Relaxed structures from a DFT study of an O vacancy near the interface of Al2O3 on In-terminated InAs(001)

They can include metastable forms and reference structures, such as a clean host or a free molecule. Learned potentials proposed many of the starting structures, and made any amorphous part.

A periodic cell (Al62As40H2In48O103), relaxed in r2SCAN:
255
Lattice="12.2171 0 0 0 12.2171 0 -0.1269 -0.2775 28.9809" pbc="T T T"
In 3.314 5.409 0.045
O 7.869 7.858 0.022
In 2.696 0.158 0.389
In 11.715 9.305 0.359
In 6.237 2.988 0.612
In 8.969 6.116 0.626
In 9.782 11.469 0.588
In 6.191 8.89 0.767
As 1.404 4.205 1.463
As 4.375 7.318 1.719
As 1.47 10.542 1.794
As 10.754 1.347 1.869
As 4.456 1.5 1.853
As 7.609 10.701 1.942
As 10.65 7.521 2.005
As 7.561 4.564 2.171
In 0.063 5.878 3.2
In 2.903 3.007 3.342
In 2.987 9 3.281
In 9.191 2.908 3.376
In 0.073 12.099 3.421
In 5.992 12.163 3.401
In 5.91 6.046 3.512
In 9.059 9.041 3.456
As 1.487 7.451 4.827
As 7.594 1.418 4.896
As 10.742 4.442 4.859
As 4.524 10.513 4.857
As 10.662 10.579 4.905
As 1.52 1.433 4.953
As 4.42 4.453 4.965
As 7.53 7.535 4.969
In 6.043 2.93 6.415
In 9.131 5.952 6.351
In 12.156 8.975 6.373
In 3.034 12.062 6.404
In 9.106 12.08 6.423
In 12.168 2.917 6.453
In 2.954 6.014 6.489
In 6.05 9.076 6.478
As 7.588 4.463 7.915
As 10.62 7.466 7.931
As 1.468 10.538 7.892
As 4.545 1.37 7.95
As 10.61 1.406 7.955
As 1.446 4.444 7.997
As 4.548 7.512 7.982
As 7.578 10.592 7.999
In 3.033 9.087 9.442
In 12.145 12.055 9.417
In 2.997 2.895 9.461
In 9.075 2.936 9.469
In 6.068 5.95 9.494
In 12.085 5.92 9.506
In 9.096 8.998 9.462
In 6.062 12.118 9.541
As 1.508 7.477 10.853
As 1.428 1.377 10.973
As 4.547 4.37 11.001
As 7.591 7.474 11.026
As 10.632 10.546 10.957
As 4.498 10.609 11.043
As 7.574 1.463 11.059
As 10.575 4.385 11.089
In 2.966 5.941 12.399
In 0.037 9.007 12.355
In 9.124 -0.119 12.484
In 6.025 9.008 12.508
In 2.972 -0.038 12.56
In 12.112 2.806 12.579
In 9.106 5.983 12.62
In 6.028 2.915 12.664
As 4.387 7.496 13.92
As 10.841 7.499 13.899
As 7.505 10.655 13.939
As 1.446 4.426 13.981
As 1.417 10.574 13.97
As 10.665 1.226 14.204
As 4.463 1.392 14.226
As 7.478 4.534 14.214
In 9.227 9.152 15.152
In 8.802 2.607 15.399
In 3.181 3.279 15.545
In -0.002 5.937 15.533
In 2.93 9.136 15.517
In 5.728 5.991 15.641
H 8.246 7.711 15.666
In 12.014 11.663 15.726
In 5.898 11.882 15.707
O 7.221 1.336 16.004
O 4.735 10.084 16.115
O 11.017 9.885 16.262
O 4.005 5.007 16.521
O 10.857 5.1 16.732
O 6.378 7.529 16.94
O 1.377 6.701 17.001
O 1.19 0.07 17.221
O 3.762 7.702 17.155
Al 5.159 8.757 17.21
O 8.325 9.803 17.252
O 2.378 2.604 17.358
O 8.937 2.68 17.452
O 1.739 9.624 17.474
Al 3.025 6.094 17.589
O 9.756 7.71 17.605
Al 7.964 8.063 17.558
Al 9.782 5.931 17.746
Al 7.255 1.362 17.77
O 11.448 1.758 17.821
O 8.123 5.332 17.832
O 5.994 0.093 17.921
Al 0.918 1.671 17.943
Al 10.742 9.185 17.852
Al 1.331 8.072 18.133
O 8.649 0.461 18.448
Al 1.853 11.138 18.381
Al 8.678 10.955 18.514
Al 8.199 3.779 18.602
O 5.736 9.639 18.575
Al 9.969 1.753 18.738
O 6.704 2.786 18.737
O 10.438 10.671 18.785
O 12.003 8.466 18.927
O 3.422 11.454 18.932
Al 2.917 3.129 18.981
O 2.59 4.867 18.958
Al 5.104 11.237 18.971
O 2.407 7.349 19.327
O 7.583 7.71 19.299
O 5.485 5.118 19.432
O 9.993 5.852 19.49
O 1.576 2.12 19.613
Al 6.371 6.504 19.834
O 9.155 3.014 19.907
O 8.049 10.228 19.941
O 0.778 11.542 19.867
Al 5.774 3.534 20.047
O 4.214 2.631 20.107
Al 11.19 11.518 20.14
Al 6.578 9.164 20.161
O 10.59 0.931 20.332
O 5.262 7.824 20.295
Al 1.914 5.706 20.412
O 0.2 6.188 20.357
O 11.511 3.396 20.46
Al 11.103 5.042 20.568
Al 11.654 7.845 20.585
Al 3.559 7.9 20.559
O 5.551 10.791 20.737
Al 9.046 6.634 20.814
Al 0.787 2.797 21.043
O 9.902 8.166 20.958
O 7.446 6.053 21.19
O 2.973 9.41 21.246
Al 1.53 -0.042 21.399
Al 10.059 2.372 21.402
Al 8.938 9.745 21.417
O 3.084 6.486 21.498
O 10.627 10.534 21.51
O 3.286 0.088 21.617
O 6.687 3.564 21.578
O 1.667 4.241 21.568
O 5.914 1.068 21.695
Al 4.214 1.643 21.665
O 10.078 5.548 21.899
O 7.342 8.816 21.887
Al 4.084 10.664 21.872
O 0.34 8.276 21.981
O 0.825 1.405 22.115
O 8.294 11.162 22.345
Al 6.606 11.712 22.254
O 8.749 1.662 22.435
O 0.87 10.947 22.454
Al 7.055 2.151 22.615
Al 7.059 5.125 22.647
Al 1.685 9.343 22.567
O 10.982 2.963 22.91
O 3.806 2.705 22.952
O 5.264 5.145 22.998
Al 4.017 6.386 22.958
O 4.786 7.915 23.088
Al 11.442 10.801 23.076
O 5.328 10.919 23.135
Al 1.444 4.608 23.331
Al 6.485 8.209 23.316
O 0.089 5.663 23.438
Al 8.982 0.135 23.538
O 10.849 0.218 23.528
O 8.407 4.397 23.579
Al 10.424 5.065 23.631
O 3.007 10.354 23.622
Al 12.067 1.716 23.663
O 7.147 0.468 23.844
Al -0.015 7.495 23.793
Al 4.78 3.722 23.935
O 7.181 6.653 23.856
O 1.795 8.201 23.911
O 2.809 5.554 24.034
O 11.583 9.405 24.124
O 6.311 2.79 24.175
O 1.039 3.192 24.265
O 10.446 6.833 24.301
Al 4.259 11.281 24.439
O 6.503 9.175 24.853
O 4.44 0.654 25.042
O 8.986 11.121 24.976
Al 8.384 3.543 25.126
Al 2.718 9.161 25.094
O 0.668 0.981 25.247
Al 6.476 1.245 25.343
O 10.086 4.142 25.324
Al 7.41 6.227 25.533
Al 7.446 10.504 25.523
O 4.548 4.624 25.572
Al 3.3 5.918 25.715
O 0.26 7.589 25.745
O 8.2 1.909 25.844
O 3.715 7.677 25.767
O 4.236 10.133 25.804
Al 1.304 2.559 25.881
Al 12.061 9.404 25.851
Al 10.516 7.124 26.04
O 1.513 10.193 26.013
O 7.225 4.555 26.116
Al 5.251 8.525 26.151
O 11.45 11.056 26.34
O 6.421 11.745 26.259
O 8.801 6.87 26.401
Al 0.735 11.863 26.417
Al 4.051 1.376 26.605
O 6.363 7.225 26.583
Al 9.763 10.618 26.582
O 5.606 2.209 26.676
O 2.806 2.492 26.668
O 10.555 8.84 26.708
Al 5.657 3.969 26.779
Al 10.877 4.076 26.888
O 8.162 9.694 26.938
O 0.244 3.297 27.055
O 2.241 5.742 27.107
O 11.336 5.808 27.092
Al 0.694 6.668 27.238
Al 5.103 10.991 27.175
Al 7.86 8.021 27.34
Al 8.792 1.52 27.538
O 9.364 -0.172 27.64
O 3.993 -0.023 27.738
O 10.14 2.676 27.77
O 5.471 9.398 27.799
O 1.028 0.432 28
H 9.226 4.914 28.198
O 5.049 4.283 28.394
O 0.77 7.817 28.486
O 7.561 1.673 28.714
In 12.002 2.087 28.798

A periodic cell (Al62As40H2In48O103, charge +2), relaxed in HSE06:
255
Lattice="12.2171 0 0 0 12.2171 0 -0.1269 -0.2775 28.9809" pbc="T T T"
In 2.742 0.159 0.267
In 2.757 5.951 0.279
In 12.034 8.775 0.399
In 8.742 6.213 0.517
In 6.133 3.131 0.649
In 8.658 0.319 0.735
In 6.135 8.928 0.86
As 1.237 4.238 1.575
As 1.35 10.579 1.655
As 4.393 1.529 1.834
As 10.654 1.52 1.897
As 4.323 7.415 1.861
As 10.457 7.534 2.01
As 7.466 10.735 2.143
As 7.536 4.636 2.206
In 2.826 3.023 3.343
In 12.124 5.905 3.273
In 2.83 9.077 3.323
In 12.122 12.095 3.351
In 5.823 0.03 3.526
In 9.143 3.051 3.509
In 5.862 6.046 3.582
In 9.084 9.159 3.554
As 1.359 7.504 4.848
As 1.39 1.434 4.89
As 7.502 1.502 4.93
As 4.355 10.577 4.91
As 4.323 4.475 4.983
As 10.648 4.551 4.997
As 7.462 7.627 4.963
As 10.62 10.671 4.999
In 9.011 6.061 6.447
In 8.996 -0.049 6.478
In 12.112 2.943 6.479
In 5.947 2.986 6.472
In 2.866 6.064 6.493
In 12.094 9.023 6.456
In 5.945 9.128 6.489
In 2.887 12.139 6.455
As 4.442 1.423 7.98
As 10.538 1.458 7.985
As 1.373 4.501 8.006
As 7.494 4.515 7.96
As 4.468 7.548 7.988
As 10.538 7.538 7.996
As 1.391 10.583 7.958
As 7.48 10.636 8.009
In 2.925 2.975 9.494
In 9.008 2.992 9.502
In 5.982 6 9.533
In 12.029 5.98 9.544
In 2.971 9.115 9.48
In 8.998 9.064 9.512
In 12.057 12.101 9.466
In 5.961 -0.066 9.562
As 1.445 7.536 10.914
As 1.358 1.442 10.969
As 4.459 4.449 11.047
As 10.563 10.575 10.995
As 7.496 1.491 11.057
As 10.521 4.437 11.104
As 7.512 7.513 11.064
As 4.426 10.631 11.083
In -0.001 9.088 12.435
In 9.05 -0.085 12.49
In 2.87 0 12.549
In 2.877 5.993 12.484
In 12.046 2.846 12.591
In 5.955 2.952 12.648
In 9.082 6.048 12.639
In 5.92 8.999 12.558
As 10.88 7.475 13.949
As 7.5 10.594 13.931
As 1.418 4.396 14.021
As 1.264 10.775 14.046
As 4.286 7.534 14.057
As 10.63 1.233 14.176
As 4.405 1.395 14.194
As 7.44 4.555 14.169
In 9.303 9.171 15.152
In 8.769 2.618 15.313
In 2.874 9.365 15.461
In 3.115 3.199 15.603
In 0.056 5.915 15.626
In 5.717 5.925 15.644
In 5.888 11.883 15.578
H 8.347 7.681 15.676
O 7.219 1.339 15.908
In 11.938 11.861 16.003
O 4.68 10.07 16.243
O 11.091 9.935 16.277
O 4.013 4.91 16.495
O 11.024 5.075 16.913
O 6.423 7.477 16.868
O 1.491 6.663 17.045
Al 5.155 8.64 17.21
O 8.441 9.742 17.193
O 1.467 0.04 17.324
O 9.043 2.627 17.364
O 2.284 2.654 17.451
Al 8.034 7.996 17.462
O 1.885 9.581 17.487
Al 3.102 5.961 17.616
O 3.861 7.547 17.551
O 9.838 7.664 17.627
Al 7.233 1.323 17.659
O 11.472 1.328 17.659
O 5.917 0.108 17.758
O 8.223 5.262 17.781
Al 9.866 5.891 17.837
Al 10.829 9.142 17.834
Al 0.941 1.58 18.039
Al 1.461 8.033 18.167
O 8.617 0.386 18.326
Al 8.79 10.896 18.436
Al 8.253 3.699 18.515
O 5.94 9.544 18.474
Al 2.017 11.046 18.461
Al 9.966 1.621 18.618
O 6.697 2.787 18.561
O 10.539 10.658 18.75
Al 5.281 11.121 18.793
O 12.094 8.471 18.915
Al 2.75 3.169 19.104
O 2.564 4.922 19.062
O 5.439 5.167 19.233
O 3.596 11.059 19.24
O 7.658 7.621 19.253
O 9.91 5.831 19.6
O 2.254 7.439 19.6
O 1.405 2.158 19.7
O 9.078 2.812 19.826
Al 5.697 3.561 19.809
Al 6.333 6.498 19.762
O 8.207 10.15 19.856
O 0.888 11.511 19.862
O 4.177 2.641 20.033
Al 6.725 9.137 20.082
Al 11.3 11.476 20.105
O 10.666 0.883 20.215
O 11.398 3.504 20.312
O 5.333 7.871 20.356
Al 1.882 5.771 20.526
O 0.148 6.246 20.541
Al 3.608 7.894 20.593
Al 11.749 7.932 20.619
O 5.828 10.851 20.553
Al 11.027 5.119 20.723
Al 8.916 6.818 20.701
O 9.993 8.195 20.912
O 7.389 6.047 21.131
Al 0.514 2.812 21.208
Al 4.17 10.852 21.24
Al 10.038 2.261 21.27
Al 9.065 9.756 21.345
Al 1.61 -0.003 21.377
O 3.344 0.203 21.445
O 6.527 3.599 21.356
O 3.149 9.402 21.388
O 10.737 10.533 21.502
O 1.523 4.27 21.628
O 3.233 6.459 21.561
Al 4.291 1.725 21.65
O 7.549 8.664 21.735
O 5.987 1.095 21.778
O 10.023 5.654 22.093
O 0.304 8.455 22.084
O 1 1.382 22.166
O 8.31 11.078 22.292
Al 6.573 11.68 22.296
O 8.743 1.539 22.386
O 1.033 10.957 22.436
Al 7.14 2.372 22.491
Al 7.014 5.066 22.527
O 11.219 2.702 22.579
Al 1.87 9.374 22.672
O 5.05 10.892 22.841
O 3.738 2.749 22.907
O 5.311 5.12 23.087
Al 4.035 6.347 23.089
Al 11.623 10.717 23.062
Al 6.841 8.072 23.209
O 8.081 3.885 23.272
Al 9.08 0.07 23.404
O 10.958 0.127 23.423
Al 1.439 4.548 23.394
O 5.071 7.742 23.526
Al -0.062 1.547 23.616
O 0.147 5.734 23.597
O 1.946 7.951 23.737
Al 10.589 5.509 23.755
O 7.505 6.508 23.796
Al 0.151 7.624 23.835
Al 4.769 3.643 23.935
O 7.122 0.024 23.978
O 6.185 2.544 24.094
O 2.844 5.415 24.082
O 2.764 10.157 24.083
O 0.964 3.123 24.301
O 11.826 9.478 24.34
Al 4.196 11.072 24.357
O 6.841 9.263 24.502
O 10.647 7.125 24.563
O 4.508 0.43 25.03
Al 8.316 3.549 24.957
O 9.185 11.364 24.957
O 9.991 4.339 25.093
Al 7.54 10.727 25.206
O 0.583 0.86 25.292
Al 6.402 1.117 25.259
Al 5.204 8.365 25.262
Al 2.369 8.83 25.293
O 4.568 4.484 25.581
Al 7.428 6.292 25.558
O 8.167 1.969 25.743
O 4.637 9.987 25.728
Al 3.351 5.769 25.768
O 3.637 7.555 25.762
Al 1.292 2.42 25.878
O 0.857 7.786 25.875
O 7.244 4.576 25.981
Al -0.113 9.387 26.133
Al 10.37 7.136 26.313
O 6.263 7.39 26.278
O 1.499 10.198 26.383
O 6.625 11.781 26.356
O 8.672 7.062 26.519
Al 4.103 1.18 26.572
O 5.614 2.106 26.639
O 2.779 2.2 26.641
Al 9.644 11.046 26.622
Al 0.668 11.829 26.563
Al 5.723 3.871 26.75
Al 10.888 4.077 26.656
O 8.409 9.782 26.7
O 11.368 10.943 26.659
O 11.41 5.772 26.899
O 0.184 3.224 26.974
O 2.248 5.521 27.082
Al 0.792 6.535 27.132
Al 5.341 10.854 27.118
Al 7.483 8.375 27.304
O 11.084 8.442 27.298
Al 8.697 1.75 27.422
O 10.019 2.888 27.636
O 4.099 -0.233 27.708
O 9.324 0.118 27.746
O 6.027 9.505 27.958
O 0.94 0.495 28.091
H 9.261 5.073 28.172
O 5.343 4.306 28.358
O 7.582 1.715 28.804
In 11.911 2.186 28.787
O 1.074 7.102 28.754
O 7.571 7.638 28.922

A periodic cell (Al62As40H2In48O103), relaxed in HSE06:
255
Lattice="12.2171 0 0 0 12.2171 0 -0.1269 -0.2775 28.9809" pbc="T T T"
In 3.343 5.513 0.069
In 2.705 0.17 0.348
In 6.413 8.879 0.549
In 11.854 9.264 0.468
In 9.01 6.177 0.603
In 9.905 11.494 0.621
In 6.143 3.116 0.707
As 1.447 4.248 1.473
As 4.551 7.397 1.658
As 1.544 10.578 1.843
As 10.805 1.379 1.927
As 4.436 1.505 1.872
As 7.667 10.717 1.895
As 10.682 7.52 2.057
As 7.602 4.652 2.185
In 0.116 5.882 3.227
In 3.109 9.009 3.254
In 2.916 3.033 3.353
In 9.206 2.961 3.382
In 6.033 12.164 3.358
In 5.96 6.112 3.536
In 9.088 9.084 3.455
In 0.123 12.12 3.462
As 1.559 7.484 4.802
As 7.613 1.437 4.872
As 4.457 4.489 4.949
As 10.767 4.47 4.875
As 4.573 10.547 4.861
As 10.694 10.602 4.915
As 1.552 1.468 4.982
As 7.573 7.589 4.994
In 6.066 2.952 6.398
In 9.16 5.983 6.362
In -0.009 8.992 6.356
In 3.07 12.084 6.407
In 9.127 12.11 6.416
In 12.181 2.939 6.469
In 2.988 6.033 6.483
In 6.078 9.111 6.495
As 4.572 1.4 7.948
As 7.608 4.481 7.908
As 10.66 7.494 7.924
As 1.496 10.56 7.888
As 10.624 1.425 7.962
As 1.471 4.47 7.992
As 4.571 7.535 7.982
As 7.607 10.626 8.005
In 3.049 9.103 9.44
In 12.164 12.069 9.413
In 6.078 -0.074 9.54
In 3.011 2.913 9.457
In 9.086 2.955 9.47
In 12.107 5.939 9.5
In 6.086 5.965 9.486
In 9.123 9.016 9.453
As 1.521 7.497 10.851
As 1.44 1.394 10.971
As 4.556 4.392 10.993
As 7.612 7.488 11.013
As 4.511 10.63 11.036
As 10.652 10.561 10.953
As 7.587 1.481 11.059
As 10.591 4.406 11.082
In 2.97 5.955 12.391
In 0.04 9.011 12.353
In 9.131 -0.115 12.473
In 6.041 9.021 12.488
In 2.978 -0.026 12.557
In 12.113 2.817 12.573
In 9.114 5.993 12.618
In 6.026 2.929 12.65
As 4.389 7.521 13.898
As 10.841 7.515 13.9
As 7.509 10.664 13.929
As 1.447 4.441 13.971
As 1.426 10.575 13.968
As 10.662 1.23 14.194
As 4.466 1.405 14.219
As 7.474 4.538 14.205
In 9.212 9.155 15.157
In 8.765 2.578 15.38
In 3.171 3.286 15.538
In 0 5.949 15.528
In 2.939 9.144 15.516
In 5.708 6.008 15.609
H 8.246 7.712 15.643
In 12.011 11.652 15.709
In 5.889 11.874 15.703
O 7.198 1.317 16.008
O 4.736 10.084 16.118
O 10.986 9.906 16.274
O 3.998 5.015 16.501
O 10.872 5.141 16.742
O 6.375 7.537 16.902
O 1.375 6.701 16.999
O 3.753 7.703 17.131
O 1.15 0.059 17.233
Al 5.153 8.751 17.204
O 2.371 2.6 17.346
O 8.283 9.807 17.259
O 8.917 2.65 17.425
O 1.727 9.618 17.486
Al 3.02 6.096 17.579
O 9.726 7.725 17.608
Al 7.938 8.071 17.574
Al 7.248 1.339 17.774
O 11.446 1.793 17.807
O 8.146 5.321 17.844
Al 9.783 5.948 17.752
O 5.995 0.058 17.928
Al 0.909 1.671 17.935
Al 10.731 9.182 17.857
Al 1.328 8.062 18.139
O 8.647 0.445 18.446
Al 1.831 11.133 18.391
Al 8.651 10.939 18.528
Al 8.197 3.76 18.575
O 5.677 9.609 18.603
Al 9.966 1.742 18.713
O 6.707 2.768 18.737
O 10.408 10.644 18.809
O 11.989 8.443 18.924
O 3.401 11.464 18.925
Al 2.914 3.123 18.968
O 2.598 4.861 18.952
Al 5.077 11.223 18.98
O 2.42 7.338 19.319
O 7.533 7.706 19.295
O 5.505 5.107 19.432
O 10.032 5.89 19.492
O 1.577 2.115 19.598
O 9.191 3.03 19.862
Al 6.369 6.489 19.878
O 0.756 11.516 19.885
Al 5.774 3.521 20.045
O 8.01 10.211 19.951
O 4.207 2.625 20.091
Al 6.546 9.142 20.18
Al 11.163 11.501 20.156
O 10.589 0.925 20.31
O 5.251 7.8 20.35
Al 1.932 5.681 20.423
O 0.225 6.169 20.355
O 11.529 3.376 20.49
Al 11.128 5.024 20.538
Al 11.62 7.807 20.573
Al 3.547 7.89 20.564
Al 9.065 6.59 20.85
O 5.514 10.777 20.755
Al 0.814 2.777 21.04
O 9.874 8.143 20.97
O 7.459 6.04 21.216
O 2.948 9.393 21.254
Al 1.502 -0.079 21.421
Al 10.069 2.383 21.364
Al 8.898 9.72 21.422
O 3.076 6.487 21.514
O 10.575 10.527 21.525
O 3.257 0.072 21.628
Al 4.195 1.634 21.65
O 6.675 3.558 21.57
O 1.698 4.209 21.573
O 5.888 1.065 21.66
O 10.103 5.491 21.872
O 7.324 8.795 21.916
Al 4.055 10.644 21.904
O 0.268 8.263 21.989
O 0.795 1.382 22.106
Al 6.561 11.714 22.235
O 8.736 1.662 22.339
O 8.241 11.147 22.344
Al 1.638 9.321 22.543
O 0.815 10.914 22.469
Al 7.039 2.15 22.603
Al 7.063 5.106 22.683
O 3.797 2.691 22.94
O 10.948 2.962 22.935
O 5.256 5.129 22.997
Al 4.018 6.373 22.974
Al 11.387 10.76 23.097
O 4.792 7.894 23.161
O 5.323 10.9 23.157
Al 8.947 0.191 23.427
Al 1.492 4.55 23.358
O 0.124 5.586 23.423
Al 6.501 8.148 23.356
O 10.816 0.209 23.5
O 8.438 4.324 23.529
Al 10.435 4.932 23.578
O 2.975 10.359 23.615
Al 12.037 1.685 23.651
O 7.126 0.553 23.781
Al -0.018 7.413 23.775
Al 4.766 3.706 23.932
O 7.191 6.597 23.889
O 1.718 8.219 23.891
O 2.822 5.555 24.06
O 6.313 2.818 24.167
O 10.465 6.722 24.242
O 11.427 9.398 24.201
O 1.049 3.105 24.265
Al 4.235 11.27 24.443
O 6.573 9.074 24.945
O 8.904 11.341 24.94
O 4.441 0.638 25.041
Al 8.35 3.592 25.127
Al 2.628 9.168 25.095
O 0.568 0.881 25.257
Al 6.485 1.274 25.328
O 10.076 4.144 25.338
Al 7.461 10.474 25.515
O 4.478 4.506 25.564
Al 7.249 6.298 25.643
Al 3.386 5.943 25.747
O 0.232 7.512 25.71
O 3.544 7.746 25.78
O 4.196 10.127 25.791
O 8.189 1.974 25.89
Al 1.291 2.43 25.872
Al 11.912 9.276 25.921
Al 10.524 6.859 25.975
O 1.378 10.137 26.018
O 7.22 4.568 26.127
Al 5.189 8.429 26.156
O 6.431 11.724 26.213
O 8.73 6.959 26.296
O 5.842 6.857 26.465
O 11.337 10.91 26.493
Al 9.655 11.226 26.528
Al 0.647 11.772 26.45
Al 4.078 1.343 26.613
O 5.602 2.21 26.658
O 2.748 2.338 26.712
Al 5.644 3.983 26.776
Al 10.912 4.019 26.869
O 8.43 9.944 26.919
O 0.206 3.144 27.028
O 10.588 8.431 26.962
O 2.287 5.732 27.125
O 11.408 5.702 27.088
Al 5.107 10.959 27.115
Al 0.73 6.651 27.223
Al 8.862 8.328 27.395
Al 8.718 1.787 27.643
O 5.543 9.38 27.709
O 4.037 -0.059 27.75
O 9.443 0.176 27.764
O 10.094 2.868 27.924
O 0.963 0.352 28.019
H 9.138 5.078 28.112
O 5.008 4.276 28.394
O 0.833 7.79 28.477
O 7.467 1.867 28.768
In 11.992 2.092 28.836
O 8.073 7.772 28.842
